DFT results

orthorhombic Pd$_3$Pt (Cmmm) by r2SCAN → Pd 4d contribution to N(E$_F$) in states per eV per Pd atom 1.39, Pt 5d contribution to N(E$_F$) in states per eV per Pt atom 1.37
Pd7AgGa2 (I4/mmm) by r2SCAN → Pd 4d contribution to N(E$_F$) in states per eV per Pd atom 0.35, Ag 4d contribution to N(E$_F$) in states per eV per Ag atom 0.12, Ga 4s contribution to N(E$_F$) in states per eV per Ga atom 0.081, Ga 4p contribution to N(E$_F$) in states per eV per Ga atom 0.28
tetragonal Sr$_2$NiZn$_3$Ga$_4$ (P-4m2) by r2SCAN → Sr 4d contribution to N(E$_F$) in states per eV per Sr atom 0.55, Ni 3d contribution to N(E$_F$) in states per eV per Ni atom 0.81, Zn 3d contribution to N(E$_F$) in states per eV per Zn atom 0.015, Ga 4s contribution to N(E$_F$) in states per eV per Ga atom 0.063, Ga 4p contribution to N(E$_F$) in states per eV per Ga atom 0.51
hexagonal Mg$_3$Ru$_2$Ga$_3$ (P-62m) by r2SCAN → Ru 4d contribution to N(E$_F$) in states per eV per Ru atom 0.94, Ga 4s contribution to N(E$_F$) in states per eV per Ga atom 0.049, Ga 4p contribution to N(E$_F$) in states per eV per Ga atom 0.42